Crystal, Space group, Case, Functional, Electron affinity [eV]
In5NP3As, No. 160, "(11-20) facet, film 6.1 angstroms in thickness", TM, 4.32